With r²SCAN, we obtain for IrZnGa<sub>2</sub> (P4<sub>2</sub>/mnm, No. 136) a formation enthalpy of -0.43 eV/atom.
With r²SCAN, we obtain for Ni2GaO4 (Pmma) a mass density of 6.04 g cm⁻³, a decomposition energy (negative if stable) of 23 meV per atom and an atomisation energy per atom of 4.83 eV/atom.
Calculations on bismuth platinate pyrochlore with r²SCAN yield a magnetic moment per atom of 0.00 μB/atom.
Calculations on ScZrN (P-6m2) with r2SCAN+rVV10 yield a formation enthalpy of -1.43 eV/atom.
Calculations on Ga2SiO5 (P-1) with r²SCAN yield a B<sub>0</sub> of 171 GPa.
With GGA-PBEsol, we obtain for CsCl-type ruthenium monosilicide (Pm-3m, No. 221) an electron-phonon resistivity at 300 K along the direction of highest conductivity of 4.17 μΩ·cm, a resistivity anisotropy ρ<sub>max</sub>/ρ<sub>min</sub> of 1.00, a ρ<sub>ph</sub>(77 K) from Ziman's resistivity formula of 0.56 μΩ·cm, a relative temperature coefficient of the electron-phonon resistivity, d(ln ρ)/dT, at 300 K of 0.385 % per K, a Drude relaxation time at 300 K of 35.9 fs and a Drude plasma frequency ω<sub>p</sub> from PBEsol of 5.72 eV.
Calculations on NbV<sub>3</sub>O<sub>8</sub> (Cm, No. 8) (temperature: 300) with HSE06 yield a four-phonon scattering rate normalized to the total rate for heat-carrying phonons at 300 K (BTE at the HSE06 level) of 6.9 % and a MFP below which phonons contribute 50% of κ<sub>lat</sub> at 300 K (HSE06, BTE) of 34.8 nm.
Calculations on Ba3Y2Cu2PtO10 (C2/m) with r2SCAN+U yield a calculated VBM–CBM gap of 1.82 eV.
Calculations on tetragonal pentamolybdenum trisilicide with GGA-PBEsol yield an ω<sub>ln</sub> of 22.0 meV, a clean-limit London penetration depth of 71 nm, a clean-limit coherence length of 188 nm, a superconducting gap anisotropy on the Fermi surface of 50 % and a λ⟨ω²⟩ of 307 meV².
Calculations on the (110) surface of beta-SeO2 (Pmc21) with r2SCAN+rVV10 yield a γ<sub>surf</sub> of 0.37 J m⁻².
Calculations on Li15Mg9Pd11AgSn12 (P3m1) with GGA-PBEsol yield a modulus of elasticity in shear of 39 GPa and an E of 100 GPa.
With r²SCAN, we obtain for CsFe<sub>4</sub>Te<sub>4</sub> (C2/m, No. 12) a formation enthalpy of -0.28 eV/atom.
Calculations on ordered HfTe<sub>0.75</sub>Se<sub>1.25</sub> (R3m, No. 160) with r²SCAN yield a volume per atom of 28.4 A^3/atom.
With HSE06, we obtain for MgAl<sub>3</sub>NOF<sub>12</sub> (R3m, No. 160) a calculated VBM–CBM gap of 3.94 eV.
With HSE06, we obtain for Ru<sub>3</sub>Sn<sub>4</sub>Sb<sub>3</sub> (Im-3m, No. 229) a calculated minimum direct band gap of 0.93 eV.
Calculations on the (100) facet of Mg<sub>3</sub>Ni<sub>20</sub>B<sub>6</sub> (Fm-3m, No. 225) (treated as non-magnetic) with GGA-PBEsol yield a γ<sub>surf</sub> of 2.55 J m⁻².
With HSE06, we obtain for CuPN<sub>2</sub> (I-4m2, No. 119) a calculated VBM–CBM gap of 2.26 eV.
Calculations on Ca<sub>4</sub>Ta<sub>2</sub>O<sub>9</sub> (P-3c1, No. 165) with r²SCAN yield a high-frequency relative permittivity of 3.64, a lowest zone-centre optical mode frequency of 68 cm⁻¹ and a frequency of the highest optical mode at the Γ point (LO–TO splitting included) of 774 cm⁻¹.
With r²SCAN, we obtain for Zr<sub>3</sub>NiO (Cmcm, No. 63) a volume per atom of 16.0 A^3/atom.
With Boltzmann equation in r2SCAN, we obtain for WB<sub>6</sub>O<sub>12</sub> (R-3, No. 148) (temperature: 300) an orientation-averaged phonon thermal conductivity at 300 K from r²SCAN Boltzmann transport calculations of 2.07 W/mK, a lattice thermal conductivity along the least conductive direction at 300 K (r2SCAN) of 1.35 W/mK, a ratio of the largest to the smallest principal lattice thermal conductivity at 300 K calculated with r2SCAN of 2.6, a mode-averaged phonon linewidth normalized by frequency at 300 K with the r2SCAN meta-GGA of 4.9 % and a coherence fraction κ<sub>C</sub>/(κ<sub>P</sub> + κ<sub>C</sub>) at 300 K from r2SCAN BTE calculations of 22.12 %.
Calculations on L10 TaIr with Meep, on r2SCAN yield an image contrast of the mask's dense lines of 93.6 % and a mask-induced best-focus difference between two pitches of 6.0 nm.
Calculations on Sr<sub>3</sub>DyO<sub>4</sub> (C2/m, No. 12) with r2SCAN+rVV10 yield a polarization contrast in reflectance at 633 nm of 7 points, an average interband ε<sub>2</sub> from 800 to 2500 nm of 2.2, a spectrally averaged (700–1350 nm) volume-normalised absorption of a small nanosphere in water of 55.7 μm² per μm³ and a spectrally averaged (400–700 nm) volume-normalised absorption of a small nanosphere in water of 5.3 μm² per μm³.
With HSE06, we obtain for AlRhO<sub>3</sub> (R3c, No. 161) a volume per atom of 9.5 A^3/atom.
With r²SCAN, we obtain for thallous oxide (Tl<sub>2</sub>O) (R-3m, No. 166) a mass density of 9.87 g cm⁻³ and an atomisation energy per atom of 3.00 eV/atom. When Tl2O (rhombohedral, R-3m) is measured, the density is 10.36 g/cm³.
With r²SCAN, we obtain for the (10-12) surface of CaMg2Bi2 (P-3m1) a γ<sub>surf</sub> of 0.55 J m⁻².
Calculations on Y<sub>14</sub>Cu<sub>2</sub>P<sub>6</sub>S<sub>7</sub> (R-3m, No. 166) with r²SCAN yield a polarization contrast in reflectance at 633 nm of 7 points, an average interband ε<sub>2</sub> from 800 to 2500 nm of 8.1, a spectrally averaged (700–1350 nm) volume-normalised absorption of a small nanosphere in water of 24.2 μm² per μm³ and a spectrally averaged (400–700 nm) volume-normalised absorption of a small nanosphere in water of 16.3 μm² per μm³.
Calculations on Ni<sub>3</sub>In<sub>2</sub>SbO<sub>8</sub> (R-3m, No. 166) with r²SCAN (remark: the magnetic order is undecided) yield a largest atom-resolved magnetic moment of 1.61 Bohr magnetons, a magnetisation μ<sub>0M</sub> of 0.40 T, a magnitude of the spin polarisation of the Fermi-level density of states of 62 % and an E(lowest non-FM order) − E(FM) of 0.0 meV per magnetic atom.
Calculations on Li<sub>2</sub>Sn<sub>2</sub>Te<sub>3</sub> (R-3m, No. 166) with HSE06 yield a calculated VBM–CBM gap of 1.01 eV.
Calculations on VIrSi (F-43m, No. 216) with HSE06 yield a calculated minimum direct band gap of 1.99 eV.
With r2SCAN+rVV10, we obtain for BaTeF<sub>6</sub> (P-1, No. 2) a decomposition energy (negative if stable) of 18 meV per atom.
Calculations on CoNi3Si8 (C2/m) with r²SCAN yield a modulus of elasticity in shear of 88 GPa and an E of 228 GPa.
Calculations on the (112) facet of silicon disulfide (SiS<sub>2</sub>) (I-4, No. 82) with r²SCAN yield a γ<sub>surf</sub> of 0.16 J m⁻².